derived from HSE06, and from the study of self-trapping (r2SCAN, with the carrier's self-interaction removed), with any spin-orbit correction run on BiSbF7 [P1] finished: calculated band gap (including any spin-orbit correction) minus the self-trapped electron level depth = 1.01 eV
derived from HSE06, and from the study of self-trapping (r2SCAN, with the carrier's self-interaction removed), with any spin-orbit correction run on RbNaTiGeO5 [Cmme] finished: calculated band gap (including any spin-orbit correction) minus the self-trapped electron level depth = 2.39 eV
derived from HSE06, and from the study of self-trapping (r2SCAN+rVV10, with the carrier's self-interaction removed), with any spin-orbit correction run on VF5 [R3c] finished: calculated band gap (including any spin-orbit correction) minus the self-trapped electron level depth = 2.46 eV
derived from HSE06, and from the study of self-trapping (r2SCAN, with the carrier's self-interaction removed), with any spin-orbit correction run on Rb₂PaTaO₆ [Fm3̄m] finished: calculated band gap (including any spin-orbit correction) minus the self-trapped electron level depth = 2.84 eV
derived from HSE06, and from the study of self-trapping (r2SCAN, with the carrier's self-interaction removed), with any spin-orbit correction run on Na₃VO₄ (sodium orthovanadate) [Pmn2₁] finished: calculated band gap (including any spin-orbit correction) minus the self-trapped electron level depth = 3.77 eV
derived from HSE06, and from the study of self-trapping (r2SCAN, with the carrier's self-interaction removed), with any spin-orbit correction run on MgZnWO₅ [C2/m] finished: calculated band gap (including any spin-orbit correction) minus the self-trapped electron level depth = 2.70 eV
derived from HSE06, and from the study of self-trapping (r2SCAN+rVV10, with the carrier's self-interaction removed), with any spin-orbit correction run on VO(AsO4) [P42/mbc] finished: calculated band gap (including any spin-orbit correction) minus the self-trapped electron level depth = 2.44 eV
derived from HSE06, and from the study of self-trapping (r2SCAN, with the carrier's self-interaction removed), with any spin-orbit correction run on CsHfVO₅ [Pna2₁] finished: calculated band gap (including any spin-orbit correction) minus the self-trapped electron level depth = 2.55 eV
derived from HSE06, and from the study of self-trapping (r2SCAN, with the carrier's self-interaction removed), with any spin-orbit correction run on Rb₅Ti₄O₆F₉ [C2/c] finished: calculated band gap (including any spin-orbit correction) minus the self-trapped electron level depth = 2.50 eV